| Crystal | Space group | Method | Result |
|---|---|---|---|
| C14H32B2MnO18 | No. 2 | r²SCAN+rVV10 | Curie–Weiss θ 0.11 K |
| Y8Ge3SbTe4 | R-3m | r²SCAN+rVV10 | Re ε_r at 633 nm wavelength 7.5; ε_2 at 633 nm 12 |